formula  space group  method  result
SrCu2SeS  #63  DFT (r2SCAN)  modulus of rigidity 31.1 GPa; modulus of elasticity in tension 81.3 GPa; Poisson ratio (ν) 0.31; mass density 5.58 g/cm^3; incompressibility K 69.4 GPa; Ranganathan–Ostoja-Starzewski anisotropy index 0.88
Zr2IrPt  Amm2  DFT (r2SCAN)  NN Zr–Ir separation 2.70 angstrom; NN Zr–Pt separation 2.77 angstrom
CuCrTe4  #12  r²SCAN+rVV10  magnetic moment per atom 0.00 Bohr magnetons per atom
Y8Si3PTe3  #166  r²SCAN+rVV10  volume per atom 28.0 Å³ per atom